Simulation summary

Formula & System & Functional & Isosteric heat of adsorption [kJ/mol] & Diffusion barrier height [RT] \\
\hline
SiO2 (ATO, 310 K, 8 bar) & undiluted CF4 feed & VASP (PBE-TS) & 42.4 & 1.14 \\